Calculated properties

Q: What does r2SCAN+rVV10 give for the reaction AlI* + 2 F* → Al vacancy + AlF2I(g) at a top Al atom (originally bonded to 4 F and 2 O) on amorphous AlOF (in a rebuilt form of the surface, 1.39 nm² cell) (remark: not checked against measurements; one site of one small amorphous model)?
A: The etch product desorption energy is 5.59 eV.

Task: estimate the r2SCAN+rVV10 result for the reaction Mn* + 2 Cl* → Mn vacancy + MnCl2(g) at a top Mn atom (originally bonded to 5 Cl) on MnCl2 (10-14) (1.58 nm² surface cell) (remark: not checked against measurements).
Answer: etch product desorption energy 2.81 eV

Q: What does rev-vdW-DF2//r2SCAN+rVV10 give for the reaction Rh(hfac)* → Rh(hfac)(g) at the added Rh atom (originally bonded to 3 Rh) on Rh(111) with a single adatom (1.55 nm² surface cell) (remark: not checked against measurements; a structure isn't fully relaxed; another spin state is close in energy; its electronic state is in doubt; r2SCAN+rVV10's magnetism here may be an artefact)?
A: The etch product desorption energy is 3.71 eV.

Q: What does RPBE//r2SCAN+rVV10 give for the reaction Al(acac)3* → Al(acac)3(g) at the added Al atom (originally bonded to 5 F) on α-AlF3(01-12) with one added AlF3 unit (1.92 nm² cell) (remark: not checked against measurements; a state may be metastable; crowded by its periodic images)?
A: The etch product desorption energy is -0.01 eV.

Q: What does HSE06-D3(BJ)//r2SCAN+rVV10 give for the reaction Cu(NH3)2* + 2 Cl* → Cu vacancy + CuCl2(NH3)2(g) at a top Cu atom (originally bonded to 4 Cl) on CuCl2 (001) (1.67 nm² surface cell) (remark: not checked against measurements; a lower magnetic state may exist; a state may be metastable; its electronic state is in doubt)?
A: The etch product desorption energy is 2.04 eV.

Task: estimate the RPBE//r2SCAN+rVV10 result for the reaction La(hfac)3* + 3 H* (on O) → La vacancy holding 3 H + La(hfac)3(g) at a top La atom (originally bonded to 6 O) on bare (0001) surface of hexagonal La2O3 (1.20 nm² surface cell) (remark: not checked against measurements; a state may be metastable; crowded by its periodic images).
Answer: etch product desorption energy -1.20 eV

Q: What does HSE06-D3(BJ)//r2SCAN+rVV10 give for the reaction Zn(THF)* + 2 F* → Zn vacancy + ZnF2(THF)(g) at a top Zn atom (originally bonded to 4 F and 1 O) on fluorinated wurtzite ZnO (10-10) surface with an F coverage of 11.9 nm⁻² (1.34 nm² surface cell) (remark: not checked against measurements; the surface is metastable, as it has a lower form)?
A: The etch product desorption energy is 2.73 eV.

Task: estimate the RPBE//r2SCAN+rVV10 result for the reaction Ni* + 2 F* → Ni vacancy + NiF2(g) at a top Ni atom (originally bonded to 5 F) on NiF2 (110) (1.20 nm² surface cell) (remark: not checked against measurements).
Answer: etch product desorption energy 2.69 eV

Task: estimate the RPBE//r2SCAN+rVV10 result for the reaction Hf(HCOO)3* + F* → Hf vacancy + HfF(HCOO)3(g) at a top Hf atom (originally bonded to 5 F and 1 O) on amorphous HfO2 with 6.7 F/nm² (1.19 nm² surface cell) (remark: not checked against measurements; a state may be metastable; one patch of a glass that a learned potential made; the surface is metastable, as it has a lower form).
Answer: etch product desorption energy 1.93 eV

Task: estimate the ωB97M-V//r2SCAN+rVV10 result for the reaction Al(HCOO)3* + 3 H* (on O) → Al vacancy holding 3 H + Al(HCOO)3(g) at a top Al atom (originally bonded to 3 O) on clean α-Al2O3(0001) surface (1.37 nm² surface cell) (remark: not checked against measurements).
Answer: etch product desorption energy 6.15 eV

Task: estimate the HSE06-D3(BJ)//r2SCAN+rVV10 result for the reaction Mg(tfac)2* + 2 H* (on O) → Mg vacancy holding 2 H + Mg(tfac)2(g) (tfac = trifluoroacetylacetonate) at a top Mg atom (originally bonded to 5 O) on bare MgO(100) (1.41 nm² cell) (remark: not checked against measurements; a state may be metastable; crowded by its periodic images).
Answer: etch product desorption energy 3.26 eV

Q: What does r2SCAN+rVV10 give for the reaction Sn(HCOO)2* + 2 F* → Sn vacancy + SnF2(HCOO)2(g) at a top Sn atom (originally bonded to 5 O and 1 F) on fluorinated rutile SnO2(110) slab with 9.3 surface F per nm² (1.29 nm² surface cell) (remark: not checked against measurements; a state may be metastable; sensitive to the slab's thickness)?
A: The etch product desorption energy is 4.55 eV.